First-principles data

Measurements on Al2S3 (wurtzite) find a band gap of 4.1 eV (298 K). r²SCAN-L gives Al2S3 [R-3] a calculated VBM–CBM gap of 2.5 eV.
PBEsol predicts that FeB-type titanium monosilicide [Pnma, #62] (+1% biaxial strain in the (001) plane) has an average volume per atom of 15 Å^3/atom.
SCAN predicts that Hf4S5Te3 [Pm, #6] has an average DOS within approximately ±0.4 eV of the Fermi level of 0.126 states/eV per atom.
PBEsol+D3(BJ) gives Sr4Au4As3P [Imm2, #44] (-0.5% biaxial strain in the (001) plane) (remark: doubtful: the gap is so narrow that the bands may be crossed or inverted) a calculated VBM–CBM gap of 0.1 eV.